Calculations on MgAgKS2 in P2/c with PBEsol yield a computed smallest direct gap of 2.373 eV.
With HSE06, we obtain for Sn2NaAgCl6 in R3 a computed smallest direct gap of 4.464 eV.
Calculations on Al2BAs3 in P3m1 (ε_[0001] = +0.5%, uniaxial) with r²SCAN yield a computed smallest direct gap of 0.709 eV.
With HSE06, we obtain for Mg2SnO4 (magnesium orthostannate) in Pbam a computed smallest direct gap of 4.750 eV.
With LAK, we obtain for Al3PAs2 in P3m1 a computed smallest direct gap of 2.447 eV.
Calculations on MgPb4S5 in R-3m (under 1 GPa pressure) with AM05 yield a computed smallest direct gap of 0.455 eV.
Calculations on WAl2O6 in P-31m with HSE06 yield a computed smallest direct gap of 4.272 eV.
Calculations on TlCdPSe in R3m with HSE06 yield a computed smallest direct gap of 0.272 eV.
With DSH, we obtain for CsGeSe3 in P-1 a computed smallest direct gap of 2.976 eV.
As measured, unstrained CaSe (NaCl structure, Fm-3m) has a smallest direct gap of 4.9 eV (2 K, at X). With DD-RSH-CAM, we obtain for rock-salt CaSe in Fm-3m (+1.5% uniaxial strain along [111], other dimensions held) a computed smallest direct gap of 4.502 eV.
Calculations on RbPBr6 in C2/m (under biaxial strain of +3% in the (001) plane, other dimensions fixed) with r²SCAN yield a computed smallest direct gap of 0.800 eV.
Calculations on SnCdK2O4 in I-4 with r²SCAN+D3(BJ)-ATM yield a computed smallest direct gap of 2.189 eV.